Calculated properties

r²SCAN+rVV10 run on rhombohedral Rb4NaPa3Se8 (R-3m) finished: mean atomic volume = 31.5 Å^3/atom
r²SCAN+rVV10 run on monoclinic BaSr3Ir2 (C2/m) finished: mean atomic volume = 38.3 Å^3/atom
r²SCAN+rVV10 run on trigonal CaZn2BiSb (P3m1) finished: mean atomic volume = 26.0 Å^3/atom
r2SCAN run on Gd3Pt2Si4 (C2/m) finished: mean atomic volume = 20.1 Å^3/atom
r2SCAN run on hexagonal V4SnGeC2 (P-6m2) finished: mean atomic volume = 12.6 Å^3/atom
r2SCAN run on TiCu5Au6 (Immm) finished: mean atomic volume = 14.9 Å^3/atom
r2SCAN run on orthorhombic Ca4ZnAl3 (Pmm2) finished: mean atomic volume = 27.1 Å^3/atom
r2SCAN run on monoclinic Rb3PbF7 (Cm) finished: mean atomic volume = 19.8 Å^3/atom
r²SCAN+rVV10 run on monoclinic Ba4AuI2Br (P2/m) finished: mean atomic volume = 40.4 Å^3/atom
r²SCAN+U+rVV10 run on trigonal NiZrBr6 (P-31m) finished: mean atomic volume = 29.4 Å^3/atom
r²SCAN+rVV10 run on monoclinic Ba6AuO2 (C2/c) finished: mean atomic volume = 43.9 Å^3/atom
r2SCAN run on rhombohedral Rb2YMg3F12 (R-3m) finished: mean atomic volume = 16.1 Å^3/atom